First-principles data

Task: estimate the HSE06 on r²SCAN+rVV10 geometries result for wurtzite GaN with Y on 8.33% of the cation sites ((0001) film at +1% biaxial strain, one quasi-random Ga44Y4N48 cell, lowest unconstrained path found for polarization reversal in 48 formula units).
Answer: computed band gap (at the transition state) 2.86 eV

Q: What does RPBE//rev-vdW-DF2 give for the dissociation step *CH3C(CH2)N → *CH3CN + *CH2 on the (111) facet of Cu (remark: not checked against measurements)?
A: The surface reaction energy ΔE, each adsorbate in its own cell is 0.74 eV.

Task: estimate the HSE06 result for Cl_i in amorphous InGaZnO4 generated with a cooling rate of 270 K/ps (at a site where it rests at charge -1 as a chloride ion, with Cl bonded to Zn at 2.38 Å, Zn at 2.41 Å, In at 2.67 Å, Fermi level at the conduction band minimum, against ½Cl2) (remark: a learned potential made the glass; not checked against measurements; one site in one model; includes a lasting rearrangement of the glass).
Answer: charged-state formation energy (q = -1) -0.87 eV

Q: What does detailed balance with unit sticking on rev-vdW-DF2 give for AlF/Ir(111) (remark: this method missed its lab check on binding energies)?
A: The log10 of the desorption rate constant in s⁻¹ at 200 °C is -19.5, the log10 of the desorption rate constant in s⁻¹ at 300 °C is -13.3 and the log10 of the desorption rate constant in s⁻¹ at 400 °C is -9.1.

Task: estimate the PBEsol + non-self-consistent spin-orbit coupling on rescaled r²SCAN geometries result for a self-supporting film (orientation (0001), thickness 0.8 nm) of molybdenum monophosphide (MoP) (P-6m2) (5 atomic layers, Mo-terminated on both sides, ordered N adlayer of 5.5 atoms/nm² on the top surface, T = 300 K, transport along [1-100]) (remark: not checked against measurements).
Answer: ballistic conductance per unit width at E − EF = -0.2 eV 6.27 G₀/nm, ballistic conductance per unit width at E − EF = -0.1 eV 5.62 G₀/nm, ballistic conductance per unit width at E − EF = +0.1 eV 5.02 G₀/nm and ballistic conductance per unit width at E − EF = +0.2 eV 5.34 G₀/nm

Q: What does DD-PBE0 give for fluorine substituting for oxygen in amorphous indium zinc oxide with In:Zn = 5:1 (O site with d(O–Zn) = 2.07 Å and d(O–In) = 2.16, 2.19, 2.33 Å in the defect-free cell) (remark: a learned potential made the glass; not checked against measurements; one site in one model; includes a lasting rearrangement of the glass)?
A: The Ec − ε(1+/1-) is -0.89 eV.

Q: What does optB86b-vdW give for a three-layer MoSe2/MoSe2/WSe2 van der Waals heterostructure in the AbA BaB AcA configuration (listed from the bottom up) (stacking listed bottom to top, anions in uppercase, layers strained to a common in-plane lattice constant) (remark: not checked against measurements)?
A: The valence band maximum with respect to the top-surface vacuum level is -5.213 eV and the conduction band minimum relative to the top vacuum level is -4.181 eV.

Task: estimate the rev-vdW-DF2 result for cyclo[CCHCHCHCH]* on Rh(111).
Answer: net QTAIM charge on the adsorbate -0.29 e, adsorption-induced work function shift Δφ for a surface area of 1.01 nm² per adsorbate -0.71 eV and harmonic ν_max of the adsorbate 3109 cm-1

Q: What does r²SCAN molecular dynamics give for the recoil ejection of O from the surface of α-cristobalite SiO2(101) with 4.9 Si-H per nm² (outward normal impulse on the oxygen atom, bound to the surface via 2 silicon neighbors and recessed 1.34 Å from the highest atom, recoil energy 12.53 eV, one trajectory in a 1.63 nm² cell at 0 K)?
A: The potential energy gain after 74.47 fs is 9.34 eV and the potential energy gain after 101.75 fs is 9.70 eV.

Task: estimate the transition-state theory on PBE0-D3(BJ) result for the gas-phase reaction PbH2 → Pb + H2 (remark: not checked against measurements; the products need a change of spin).
Answer: log10 of the high-pressure-limit rate constant in s⁻¹ at 200 °C 3.2, log10 of the high-pressure-limit rate constant in s⁻¹ at 300 °C 4.9 and log10 of the high-pressure-limit rate constant in s⁻¹ at 400 °C 6.2

Task: estimate the r²SCAN+rVV10 result for one CO2 molecule in amorphous carbon hydrogenated to 36 at.% H (model composition C96H54) (min.-energy site, 1 cell, d(center–nearest atom) = 2.25 Å in pristine glass, min. contact d(O···H) = 2.31 Å) (remark: not checked against measurements; the glass is a bond-switching model; for the intact gas, which may also react with the glass).
Answer: energy of solution from the gas phase (negative if energetically favourable) -0.30 eV and solution-energy zero-point correction ΔE_ZPE 0.03 eV

Task: estimate the LAK on r²SCAN geometries result for a Zn atom (neighbours O at 1.90, 1.92 and 2.11 Å; nearest metal Zn at 2.74 Å; 1.64 Å from the defect) with the most spin in its sphere at an O vacancy (charge +1; the missing O was bonded to 1 Ga and 3 Zn; nearest metals Zn at 1.6 Å, Zn at 1.9 Å, Zn at 2.2 Å, Ga at 3.2 Å and Zn at 3.2 Å) in a-GaZnO (Ga:Zn = 1:2) (remark: a learned potential made the glass; this form is never the stable one in HSE06).
Answer: atomic s spin population ρs in the PAW sphere 0.055 electrons, p-electron spin moment of the atom within its PAW sphere 0.054 electrons and d contribution to the atomic spin moment inside the PAW sphere 0.006 electrons